Simulation summary

clean 2×1-reconstructed Si(001) surface, band of the scissor of GeH2 bonded to two Ge (mixed with the scissor of GeH2 bonded to Ge; one mode per cell) at the reacting site after the step Ge2H6(g) → Ge2H5* + H* (at the two atoms of one dimer (bare Ge and bare Ge)), cell area 2.4 nm² / rev-vdW-DF2 (remark: not checked against measurements; the product may have lower forms) / infrared intensity (per cell, field normal to the surface) 41 km/mol